compound & symmetry & theory & (1/ρ)(dρ/dT) at 300 K [% per K] & specific electrical resistance at 77 K [μΩ cm] & electrical resistivity ρ at 300 K of a 8 nm wire oriented along the most favourable of the three axes [μΩ cm] & current-weighted electron mean free path at 300 K [nm] & Drude scattering time τ at 300 K [fs] & electron thermal conductivity ke at 300 K (WF law) [W/(m·K)] \\
\hline
La2Ni2In & P4/mbm & r²SCAN & 0.34 & 15 & 63 & 2.6 & 5.5 & 11 \\
cubic In₂AuNa₃ & Fd3̄m, #227 & r²SCAN & 0.34 & 16 & 120 & 4.8 & 9.0 & 9.7 \\
hexagonal SnRhSm & P6̄2m, #189 & r²SCAN & 0.35 & 15 & 61 & 3.4 & 6.1 & 9.8 \\
cubic InNa & Fd3̄m, #227 & r²SCAN & 0.34 & 6.0 & 97 & 19 & 21 & 26 \\